Simulation summary

When MnMo11Ru4C8N8 [No. 156] is calculated with DFT-PBEsol, the density of states within about 0.4 eV of the Fermi level is 0.545 states/eV per atom. When Ti_Cu^0 in TiCuAl6 [No. 123] (32 atoms per supercell) is calculated with DFT-PBEsol, the density of states within about 0.4 eV of the Fermi level is 0.498 states/eV per atom. We ran DFT-r2SCAN on a neutral H interstitial in MgLaPdSi2 [I-4m2] (25-atom cell) and found that its density of states within about 0.4 eV of the Fermi level is 0.236 states/eV per atom. When In_Al in MoCuAl2 [No. 123] (25% In substitution) is calculated with DFT-PBEsol, the density of states within about 0.4 eV of the Fermi level is 0.554 states/eV per atom, the net spin moment of the cell is 0.000 μB and the largest spin moment on one atom is 0.000 μB. When Ge_C (site 1 of 3) in Nb6C3N [No. 146] (on 1 of 12 sublattice sites) is calculated with DFT-r2SCAN, the density of states within about 0.4 eV of the Fermi level is 0.416 states/eV per atom. When B_i^0 in NbPt3Ni8 [No. 156] (36 atoms per supercell) is calculated with DFT-PBEsol, the density of states within about 0.4 eV of the Fermi level is 1.278 states/eV per atom, the spin polarisation near the Fermi level is -21.58 %, the net spin moment of the cell is 7.394 μB and the largest spin moment on one atom is 0.463 μB. When Nb2VGe6 [No. 21] is calculated with DFT-r2SCAN, the density of states within about 0.4 eV of the Fermi level is 0.387 states/eV per atom. When Fe8Ir [No. 12] is calculated with EV93, the density of states within about 0.4 eV of the Fermi level is 0.797 states/eV per atom, the spin polarisation near the Fermi level is 13.72 % and the largest spin moment on one atom is 2.488 μB.